{"compound": "cubic ZrN", "space_group": "Fm-3m, #225", "system": "random substitution of nitrogen by chlorine, c = 2.9/100 per lattice site, or 6% relative to N sites only, static ions, directional average", "method": "r2SCAN + Kubo-Greenwood on PBEsol geometries", "remark": "not checked against measurements", "electrical resistivity in the T → 0 limit [μΩ·cm]": 17.6, "residual electrical resistivity normalized by defect concentration [μΩ cm per % of sites]": 6.1}
{"compound": "β-Ga2O3", "space_group": "C2/m, #12", "system": "Cd-for-Ga substitution, 4i Wyckoff site, 6 O neighbours, mean distance 2.00 Å", "method": "DD-RSH-CAM", "remark": "this charge state isn't settled", "Cd–O nearest-neighbour bond length for charge +1 [Å]": 2.09, "off-centre displacement of the Cd atom at charge +1 [Å]": 0.10, "Cd–O nearest-neighbour bond length for charge 0 [Å]": 2.11, "off-centre displacement of the Cd atom at charge 0 [Å]": 0.07, "Cd–O nearest-neighbour bond length for charge -1 [Å]": 2.13, "off-centre displacement of the Cd atom at charge -1 [Å]": 0.09}
{"compound": "polar orthorhombic (Pca21) ZrO2 with Ba on 3.12% of the cation sites and compensating vacancies on 1.56% of the O sites", "system": "(111) film at +1% biaxial strain, one quasi-random Zr31BaO63 cell, uniform polarization reversal with the polar and spacer layers swapping roles", "method": "LDA", "remark": "not checked against measurements", "energy barrier for polarization reversal [meV per formula unit]": 46.5, "ΔE between final and initial polarization states, E_final − E_initial, with dopants kept on their original sites [meV per formula unit]": 24.3, "switched charge density along c divided by two (P_s) [μC/cm2]": 50.0}
{"compound": "LiBi", "space_group": "P4/mmm", "method": "r2SCAN + Boltzmann transport", "remark": "this method missed its lab check", "ρ_ph along the a axis at 373 K [μΩ·cm]": 12.2, "phonon-limited electrical resistivity along c at 373 K [μΩ·cm]": 31.3, "ρ_ph,avg at 373 K (average over directions) [μΩ·cm]": 15.3}
{"compound": "GaP", "system": "phosphorus–gallium divacancy (V_P–V_Ga), charge -3, spin 1/2, about Cs symmetry, nucleus: P with 4 Ga at 2.36 to 2.37 Å, 6.03 Å from the atom with the most spin, mean of 2 alike", "method": "r2SCAN on HSE06 geometries", "remark": "the isotropic part lacks core polarization", "³¹P isotropic hyperfine interaction a_iso [MHz]": 66.9, "dipolar ³¹P hyperfine coupling T (A∥ = A_iso + 2T) [MHz]": 4.66}
{"compound": "methyl-terminated amorphous SiO2 with residual OH (2.8 Si-CH3 and 1.4 OH per nm²), a model of SiOCH", "system": "reaction C3H9Si* + H2 → C3H10Si + H* at a full inhibitor layer of (diethylamino)trimethylsilane (bound by SiMe3(NEt2) + H* → SiC3H9* + C4H11N; 0.7 per nm²), 1.45 nm² surface unit cell", "method": "r2SCAN+rVV10", "remark": "one patch of a glass that a learned potential made; the slab may have a lower form", "d_H-O (new bond, product state) [Å]": 0.96}
{"compound": "H_i defect in amorphous In-Ga-Zn oxide, cation ratio In:Ga:Zn = 2:1:1", "system": "171-atom model no. 6", "method": "HSE06 (relaxed in HSE06)", "remark": "a learned potential made the glass; not checked against measurements; the RPA puts such levels lower in energy", "energy below the CB edge at which the formation energies of the most stable +1 site and the most stable -1 site cross (hydride only for charge -1) [eV]": -1.08, "energy of the conduction band minimum relative to the (+1/-1) transition level, between each charge state's most favourable site [eV]": -0.95}
{"compound": "gas-phase dissociation HfEtCl⁺ (rearranged) → HfCl⁺ + C2H5", "method": "ωB97M-V//ωB97X-D3(BJ)", "remark": "not checked against measurements; spin-contaminated", "D(0 K) [eV]": 3.22}